DFT results

Task: estimate the HSE06 on r2SCAN+rVV10 geometries result for an isolated slab with 6 metal-atom layers built from bulk P21/c HfO2 in the (001) orientation (with 1 HF taken up on each face per 26 Å² cell) (remark: not checked against measurements).
Answer: surface energy (mean of both faces, relative to the crystal and free HF at 0 K) 0.17 J/m2, energy relative to the bulk monoclinic (P21/c) phase and free HF at 0 K 47.9 meV per cation and energy change from the bare film (per HF taken up, negative if favorable) -2.365 eV

Q: What does RPBE give for S on N's site next to a vacancy of N in rock-salt TiN (space group Fm-3m) (in the lowest form on its migration path) (remark: a rival form or path lies close; not checked against measurements)?
A: The relaxation volume is 11.4 Å³.

Task: estimate the HSE06 result for a Ni substitutional on Zn in ZnO (in its lowest form at each charge) (remark: not checked against measurements).
Answer: relaxation volume (charge +1, Fermi level at the valence band top) 0.2 Å³, relaxation volume (charge +1, Fermi level at the conduction band bottom) 2.8 Å³, slope of the formation energy with tensile biaxial strain in the (001) plane (charge +1, Fermi level at the valence band top) -16 meV/% and slope of the formation energy with tensile strain under uniaxial stress along [100] (charge +1, Fermi level at the valence band top) -4 meV/%

Q: What does r2SCAN+rVV10//rev-vdW-DF2 give for NiCp(NO) adsorbed on Si-terminated NiSi2(111) (remark: the same calculation in rev-vdW-DF2 missed its lab check on binding energies)?
A: The harmonic free energy of adsorption at 10 Pa (200 °C) is -0.53 eV, the harmonic free energy of adsorption at 10 Pa (300 °C) is -0.25 eV and the harmonic free energy of adsorption at 10 Pa (400 °C) is 0.01 eV.

Task: estimate the r²SCAN result for wurtzite-structure AlN containing 16.7 at.% boron and 16.7 at.% yttrium relative to total cations (stress-free, one quasi-random Al32B8Y8N48 cell) (remark: not checked against measurements).
Answer: lattice constant a 3.225 Å and lattice constant c 4.875 Å

Q: What does transition-state theory on rev-vdW-DF2//r2SCAN+rVV10 (no better than guessing on published processes) give for the initial uptake of HfCl4 after the inhibitor HCOOH (100 Pa; a layer with a one-molecule gap in each cell wherever it stays) on clean Cu(111) vs. amorphous SiO2 with 4.1 OH/nm² (precursor at 10 Pa) (remark: this method missed its lab check on sticking probabilities; first steps on ideal surfaces, not a film's selectivity; one patch of a glass that a learned potential made; the limits are for a further step that takes 1 s or no time; the slab has a lower form; this approach missed its lab check on selectivity; uptake on SiO2 may be too low)?
A: The lower limit of log10 of the uptake rate on Cu(111) over that on SiO2 (350 °C) is -8.8 and the upper limit of log10 of the uptake rate on Cu(111) over that on SiO2 (350 °C) is 2.2.

Q: What does ωB97M-V/SMD//B3LYP-D4 give for the third transition state in the aqueous cleavage of the Si-O bond of Si(OSiH3)2(OH)-OSiH3 (a cluster model of SiO2) by acetic acid (3 further explicit waters, etchant at 1 mol/L, associative path; at this point: Si-O breaks)?
A: The Si-O Wiberg bond order (bond to the leaving group) is 0.17, the intrinsic atomic orbital charge on the central Si is 1.91 e and the intrinsic atomic orbital charge on the leaving O is -0.87 e.

Task: estimate the LAK on r2SCAN geometries result for an In atom (neighbours O at 2.14, 2.16, 2.20, 2.35 and 2.54 Å; nearest metal In at 3.05 Å; 2.26 Å from the defect) with the most spin in its sphere at an O vacancy (charge +1; the missing O was bonded to 4 In; nearest metals In at 2.2 Å, In at 2.3 Å, In at 2.3 Å, Ga at 3.3 Å and Ga at 3.6 Å) in a-InGaO (In:Ga = 1:2) (remark: not checked against measurements; a learned potential made the glass; it may ionize in a larger cell; the isotropic part lacks core polarization; this form is never the stable one in HSE06).
Answer: isotropic ¹¹⁵In hyperfine coupling 2419 MHz, principal ¹¹⁵In hyperfine value (smallest in size) 2371 MHz, principal ¹¹⁵In hyperfine value (middle in size) 2374 MHz and principal ¹¹⁵In hyperfine value (largest in size) 2510 MHz

Task: estimate the PBE0-D3(BJ)//ωB97X-D3(BJ) result for the gas-phase dissociative ionization e⁻ + MoCp2Me2 → MoCp2Me⁺ + CH3 + 2 e⁻ (remark: not checked against measurements; a ground state's spin is unsure).
Answer: thermochemical threshold energy at 0 K 7.55 eV

Q: What does optB88-vdW//r2SCAN+rVV10 give for butyltrihydroxysilane adsorbed on SiOCH model surface of methylated a-SiO2 (2.8 Si-CH3/nm², 1.4 OH/nm²) (1.45 nm² cell) (remark: not checked against measurements; one patch of a glass that a learned potential made; the slab may have a lower form)?
A: The molecular adsorption energy (negative if bound) is -1.37 eV.

Task: estimate the r2SCAN+rVV10 result for the reaction butanal → butanal* (bound by its C and its O) on Cu2O(100) with a bridging OH density of 5.6 nm⁻², as a model of the native oxide on Cu (1.43 nm² cell) (remark: this method missed its lab check on barriers).
Answer: activation barrier (from the adsorbed state) 0.78 eV and transition-state energy (relative to the separated reactants) 0.03 eV

Q: What does PBEsol on r2SCAN geometries give for Co diffusion by exchange with a vacancy in Al3Ti (space group I4/mmm, no. 139) (on Al's site, paired with a vacancy of Al)?
A: The magnetic moment of Co (in the lowest state) is 0.51 μB.